freestanding HfO2 membrane with (011) faces and 8 cation layers, derived from the polar oIII polymorph (Pca2_1), polar c axis, coverage of 3 HF per 37 Å² on each face by r²SCAN+rVV10 (remark: not checked against measurements) -> average M–OH distance for OH bridging 3 metal centers on the P+ side 2.26 Å, mean net charge from Bader analysis of OH with 3 cation neighbours on the polarisation's positive face -0.67 e, mean bond distance of H2O with 1 neighboring cation at the surface with positive polarization charge 2.18 Å, mean q_Bader of H2O bound to 1 cation (P+ surface) 0.06 e
freestanding ZrO2 membrane with (110) faces and 8 cation layers, derived from the polar oIII polymorph (Pca2_1), polar c axis, coverage of 3 HCl per 37 Å² on each face by r²SCAN+rVV10 (remark: not checked against measurements) -> avg. M–OH bond length (surface OH, bound to 3 cations) 2.27 Å, average net charge from Bader analysis of surface OH attached to 3 metal centers -0.70 e, mean d(M–H2O) for surface H2O bonded to 1 cation 2.20 Å, average Bader charge on surface H2O species coordinated to 1 metal atom -0.01 e
t-Hf0.5Zr0.5O2 (101) slab in vacuum (P42/nmc, 6 cation layers), indices defined for lattice constants 3.6, 3.6, 5.2 Å, hafnium and zirconium occupying alternate planes, double-sided adsorption with 2 H2O per side in a 45 Å² cell by r²SCAN+rVV10 (remark: not checked against measurements; sensitive to the arrangement of H) -> average bond length of 3-fold cation-coordinated OH at the termination with the lower vacuum level 2.34 Å, average Bader charge q(OH) at sites with 3 nearest-neighbour cations on the face of lower vacuum level -0.69 e